Q: What does DD-PBE0 on HSE06 geometries give for a pair made of an In vacancy and a W-for-In substitution in bixbyite In2O3 (charge +1, spin 1/2, on the In site with 6 O at a mean 2.18 Å and the In site with 6 O at a mean 2.19 Å, about C1 symmetry) (remark: this charge is never the stable one)?
A: The total spin population on the In atoms is -0.02 electrons, the total spin population on the O atoms is 1.02 electrons and the total spin population on the W atoms is 0.00 electrons.